First-principles data

SnGeSi2O8 in P-4, neutral Ge-on-Si antisite, 24-atom cell, from the pure elements
functional: AM05
remark: doubtful: it includes the strain energy of another functional's geometry
formation enthalpy: 3.65 eV

RuIrNi2Al4 in R-3m, neutral V_Ir, pure-element reservoirs, 32-atom supercell
functional: r²SCAN+SOC
formation enthalpy: 1.41 eV